First-principles data

AgSc₁₅O₁₆(SeO₃)₈ [P1, triclinic] by hybrid DFT (HSE06) → calculated band-gap energy 2.7 eV